DFT results

## rhombohedral InCuTl2Cl6 (R3)
r²SCAN+rVV10 results
density: 5.20 g/cm³
cohesive energy: 3.14 eV/atom